Computed values

| Crystal | Case | Functional | Remark | Result |
|---|---|---|---|---|
| an isolated pair of neutral K and Y atoms | lowest electronic state found, head-on collision, by centre-of-mass energy | scalar-relativistic CCSD(T) | not checked against measurements | turning-point distance for a collision energy of 1000 eV 0.554 Å |
| two-atom system of uncharged Pd and W in free space | head-on impact, CM-frame energies, lowest electronic state obtained | scalar-relativistic LDA | not checked against measurements | turning-point distance for a collision energy of 300 eV 0.950 Å; turning-point distance for a collision energy of 1000 eV 0.724 Å; turning-point distance for a collision energy of 3000 eV 0.533 Å |
| two-atom system of uncharged Be and Ge in free space | head-on impact, CM-frame energies, lowest electronic state obtained | scalar-relativistic ωB97M-V | not checked against measurements | turning-point distance for a collision energy of 1000 eV 0.3067 Å; turning-point distance for a collision energy of 3000 eV 0.1855 Å |
| two-atom system of uncharged Li and Re in free space | head-on impact, CM-frame energies, lowest electronic state obtained | scalar-relativistic MP2 | not checked against measurements | turning-point distance for a collision energy of 300 eV 0.533 Å; turning-point distance for a collision energy of 1000 eV 0.3499 Å; turning-point distance for a collision energy of 3000 eV 0.2197 Å |
| two-atom system of uncharged Al and Ba in free space | head-on impact, CM-frame energies, lowest electronic state obtained | scalar-relativistic LDA | not checked against measurements | turning-point distance for a collision energy of 1 eV 2.230 Å; turning-point distance for a collision energy of 3 eV 2.028 Å; turning-point distance for a collision energy of 10 eV 1.732 Å; turning-point distance for a collision energy of 30 eV 1.437 Å; turning-point distance for a collision energy of 100 eV 1.092 Å; turning-point distance for a collision energy of 300 eV 0.798 Å |
| an isolated pair of neutral S and Fe atoms | lowest electronic state found, head-on collision, by centre-of-mass energy | scalar-relativistic MP2 | not checked against measurements; far from CCSD(T), as second order isn't enough | turning-point distance for a collision energy of 10 eV 1.314 Å; turning-point distance for a collision energy of 30 eV 1.118 Å |
| an isolated pair of neutral C and Cd atoms | lowest electronic state found, head-on collision, by centre-of-mass energy | scalar-relativistic LDA | not checked against measurements | turning-point distance for a collision energy of 1 eV 1.585 Å; turning-point distance for a collision energy of 3 eV 1.486 Å; turning-point distance for a collision energy of 10 eV 1.300 Å; turning-point distance for a collision energy of 30 eV 1.078 Å; turning-point distance for a collision energy of 100 eV 0.826 Å; turning-point distance for a collision energy of 300 eV 0.623 Å |
| two-atom system of uncharged As and Ba in free space | head-on impact, CM-frame energies, lowest electronic state obtained | scalar-relativistic MP2 | not checked against measurements | turning-point distance for a collision energy of 1 eV 2.151 Å; turning-point distance for a collision energy of 3 eV 2.017 Å; turning-point distance for a collision energy of 100 eV 1.203 Å; turning-point distance for a collision energy of 300 eV 0.926 Å |
| two-atom system of uncharged Ne and Sc in free space | head-on impact, CM-frame energies, lowest electronic state obtained | scalar-relativistic ωB97M-V | not checked against measurements | turning-point distance for a collision energy of 1 eV 1.936 Å; turning-point distance for a collision energy of 3 eV 1.650 Å; turning-point distance for a collision energy of 10 eV 1.376 Å; turning-point distance for a collision energy of 30 eV 1.119 Å; turning-point distance for a collision energy of 100 eV 0.813 Å; turning-point distance for a collision energy of 300 eV 0.591 Å |
| two-atom system of uncharged Xe and Hf in free space | head-on impact, CM-frame energies, lowest electronic state obtained | scalar-relativistic PBE0 | not checked against measurements | turning-point distance for a collision energy of 300 eV 1.006 Å; turning-point distance for a collision energy of 1000 eV 0.747 Å; turning-point distance for a collision energy of 3000 eV 0.551 Å |
| an isolated pair of neutral K and Os atoms | lowest electronic state found, head-on collision, by centre-of-mass energy | scalar-relativistic MP2 | not checked against measurements | turning-point distance for a collision energy of 300 eV 0.842 Å; turning-point distance for a collision energy of 1000 eV 0.612 Å |
| two-atom system of uncharged Br and Mo in free space | head-on impact, CM-frame energies, lowest electronic state obtained | scalar-relativistic CCSD(T) | not checked against measurements | turning-point distance for a collision energy of 1 eV 1.875 Å; turning-point distance for a collision energy of 3 eV 1.800 Å; turning-point distance for a collision energy of 10 eV 1.636 Å; turning-point distance for a collision energy of 30 eV 1.415 Å; turning-point distance for a collision energy of 100 eV 1.140 Å; turning-point distance for a collision energy of 300 eV 0.886 Å |
| two-atom system of uncharged Si and Cl in free space | head-on impact, CM-frame energies, lowest electronic state obtained | scalar-relativistic PBE0 | not checked against measurements | turning-point distance for a collision energy of 1 eV 1.544 Å; turning-point distance for a collision energy of 3 eV 1.489 Å; turning-point distance for a collision energy of 10 eV 1.363 Å; turning-point distance for a collision energy of 30 eV 1.179 Å; turning-point distance for a collision energy of 100 eV 0.904 Å; turning-point distance for a collision energy of 300 eV 0.636 Å |
| two-atom system of uncharged V and Re in free space | head-on impact, CM-frame energies, lowest electronic state obtained | scalar-relativistic CCSD(T) | not checked against measurements; lacks spin-orbit coupling, which matters here | turning-point distance for a collision energy of 1 eV 1.531 Å; turning-point distance for a collision energy of 3 eV 1.485 Å; turning-point distance for a collision energy of 10 eV 1.384 Å; turning-point distance for a collision energy of 30 eV 1.240 Å; turning-point distance for a collision energy of 100 eV 1.037 Å |
| two-atom system of uncharged Y and In in free space | head-on impact, CM-frame energies, lowest electronic state obtained | scalar-relativistic ωB97M-V | not checked against measurements | turning-point distance for a collision energy of 1000 eV 0.692 Å; turning-point distance for a collision energy of 3000 eV 0.4871 Å |
| two-atom system of uncharged Ti and Sr in free space | head-on impact, CM-frame energies, lowest electronic state obtained | scalar-relativistic MP2 | not checked against measurements; less sure, as one determinant describes the pair poorly | turning-point distance for a collision energy of 1 eV 2.578 Å |
| two-atom system of uncharged P and Kr in free space | head-on impact, CM-frame energies, lowest electronic state obtained | scalar-relativistic CCSD(T) | not checked against measurements | turning-point distance for a collision energy of 1 eV 2.597 Å; turning-point distance for a collision energy of 3 eV 2.056 Å; turning-point distance for a collision energy of 10 eV 1.635 Å; turning-point distance for a collision energy of 30 eV 1.345 Å; turning-point distance for a collision energy of 100 eV 1.037 Å; turning-point distance for a collision energy of 300 eV 0.752 Å |
| two-atom system of uncharged K and Fe in free space | head-on impact, CM-frame energies, lowest electronic state obtained | scalar-relativistic MP2 | not checked against measurements | turning-point distance for a collision energy of 1 eV 2.023 Å; turning-point distance for a collision energy of 3 eV 1.733 Å; turning-point distance for a collision energy of 100 eV 0.901 Å; turning-point distance for a collision energy of 300 eV 0.692 Å; turning-point distance for a collision energy of 1000 eV 0.4916 Å; turning-point distance for a collision energy of 3000 eV 0.3289 Å |
| an isolated pair of neutral Co and I atoms | lowest electronic state found, head-on collision, by centre-of-mass energy | scalar-relativistic Hartree-Fock | not checked against measurements | turning-point distance for a collision energy of 1000 eV 0.625 Å; turning-point distance for a collision energy of 3000 eV 0.450 Å |
| two-atom system of uncharged Ca and Sn in free space | head-on impact, CM-frame energies, lowest electronic state obtained | scalar-relativistic r²SCAN | not checked against measurements | turning-point distance for a collision energy of 1000 eV 0.603 Å; turning-point distance for a collision energy of 3000 eV 0.4104 Å |
| two-atom system of uncharged Sc and Ni in free space | head-on impact, CM-frame energies, lowest electronic state obtained | scalar-relativistic PBE0 | not checked against measurements | turning-point distance for a collision energy of 1000 eV 0.510 Å; turning-point distance for a collision energy of 3000 eV 0.3442 Å |
| two-atom system of uncharged S and Os in free space | head-on impact, CM-frame energies, lowest electronic state obtained | scalar-relativistic MP2 | not checked against measurements; lacks spin-orbit coupling, which matters here | turning-point distance for a collision energy of 1 eV 1.583 Å; turning-point distance for a collision energy of 3 eV 1.538 Å; turning-point distance for a collision energy of 30 eV 1.269 Å; turning-point distance for a collision energy of 100 eV 1.042 Å |
| two-atom system of uncharged F and Nb in free space | head-on impact, CM-frame energies, lowest electronic state obtained | scalar-relativistic PBE0 | not checked against measurements | turning-point distance for a collision energy of 1 eV 1.386 Å; turning-point distance for a collision energy of 3 eV 1.342 Å; turning-point distance for a collision energy of 10 eV 1.235 Å; turning-point distance for a collision energy of 30 eV 1.072 Å; turning-point distance for a collision energy of 100 eV 0.852 Å; turning-point distance for a collision energy of 300 eV 0.659 Å |
| isolated system of two neutral calcium atoms | head-on impact, CM-frame energies, lowest electronic state obtained | scalar-relativistic MP2 | not checked against measurements; less sure, as one determinant describes the pair poorly | turning-point distance for a collision energy of 10 eV 1.726 Å |
| an isolated pair of neutral Ge and Bi atoms | lowest electronic state found, head-on collision, by centre-of-mass energy | scalar-relativistic MP2 | not checked against measurements | turning-point distance for a collision energy of 300 eV 0.940 Å |
| an isolated pair of neutral Se and Pb atoms | lowest electronic state found, head-on collision, by centre-of-mass energy | scalar-relativistic CCSD(T) | not checked against measurements; lacks spin-orbit coupling, which matters here | turning-point distance for a collision energy of 1 eV 1.875 Å; turning-point distance for a collision energy of 3 eV 1.813 Å; turning-point distance for a collision energy of 10 eV 1.669 Å; turning-point distance for a collision energy of 30 eV 1.464 Å; turning-point distance for a collision energy of 100 eV 1.194 Å |
| two-atom system of uncharged Mo and Ru in free space | head-on impact, CM-frame energies, lowest electronic state obtained | scalar-relativistic ωB97M-V | not checked against measurements | turning-point distance for a collision energy of 1 eV 1.652 Å; turning-point distance for a collision energy of 3 eV 1.598 Å; turning-point distance for a collision energy of 10 eV 1.483 Å; turning-point distance for a collision energy of 30 eV 1.326 Å; turning-point distance for a collision energy of 100 eV 1.111 Å; turning-point distance for a collision energy of 300 eV 0.903 Å |
| two-atom system of uncharged O and V in free space | head-on impact, CM-frame energies, lowest electronic state obtained | scalar-relativistic PBE0 | not checked against measurements | turning-point distance for a collision energy of 1000 eV 0.3651 Å; turning-point distance for a collision energy of 3000 eV 0.2257 Å |
| two-atom system of uncharged He and Se in free space | head-on impact, CM-frame energies, lowest electronic state obtained | scalar-relativistic ωB97M-V | not checked against measurements | turning-point distance for a collision energy of 1000 eV 0.2337 Å; turning-point distance for a collision energy of 3000 eV 0.1336 Å |
| two-atom system of uncharged Ru and Ir in free space | head-on impact, CM-frame energies, lowest electronic state obtained | scalar-relativistic r²SCAN | not checked against measurements | turning-point distance for a collision energy of 300 eV 0.956 Å; turning-point distance for a collision energy of 1000 eV 0.729 Å; turning-point distance for a collision energy of 3000 eV 0.536 Å |
| two-atom system of uncharged Mg and Pb in free space | head-on impact, CM-frame energies, lowest electronic state obtained | scalar-relativistic LDA | not checked against measurements | turning-point distance for a collision energy of 300 eV 0.808 Å; turning-point distance for a collision energy of 1000 eV 0.565 Å; turning-point distance for a collision energy of 3000 eV 0.3913 Å |
| an isolated pair of neutral Ge and In atoms | lowest electronic state found, head-on collision, by centre-of-mass energy | scalar-relativistic LDA | not checked against measurements; the basis may hold a barely bound electron too tightly | turning-point distance for a collision energy of 3000 eV 0.4601 Å |